HfNiGe [Pnma, no. 62], (013) facet, spin polarization neglected; r²SCAN; surface energy per unit area: 2.03 J m⁻²
CuGaTeS [Cc]; HSEsol; calculated minimum vertical gap between the valence and conduction bands: 1.71 eV; calculated band-gap energy (incl. SOC): 1.63 eV; calculated density: 5.49 g cm⁻³; energy relative to competing phases: 38 meV atom⁻¹
Gd3CdO [Pm-3m]; r²SCAN; magnetization M: 0.00 μ_B/atom
KCaI3 [Cmcm, no. 63]; r²SCAN; bulk modulus K: 17 GPa
chalcopyrite AgGaSe2 [I-42d, no. 122], temperature: 300, doping: 20; r2SCAN with spin-orbit coupling; (S²σ)_max for electron doping (CRTA, τ = 10 fs, T = 300 K): 1.2 μW/(cm K²); peak thermoelectric power factor (PF) for electrons along the most favorable axis at room temperature with a constant relaxation time of 10 fs: 1.3 μW/(cm K²); conductivity effective mass at a hole concentration of 10²⁰ cm⁻³ and 300 K: 0.75 m₀; maximum p-type power factor at room temperature (τ = 10 fs): 8.3 μW/(cm K²); doping-optimized p-type power factor along the most favorable axis at room temperature for a 10 fs scattering time: 9.7 μW/(cm K²)
BiSb7Te12 [C2/m, no. 12], Co-on-Sb substitution; the study of a defect (r2SCAN+rVV10, against HSE06's band edges); defect formation energy at mid-gap under the most favorable growth conditions: 0.75 eV
Bi8V7MoO32 [C2]; r²SCAN; magnetization M: 0.00 μ_B/atom
CdZnGe2As4 [I-4, no. 82]; HSE06; calculated minimum vertical gap between the valence and conduction bands: 0.68 eV; calculated band-gap energy (incl. SOC): 0.60 eV; calculated density: 5.38 g cm⁻³; energy relative to competing phases: 9 meV atom⁻¹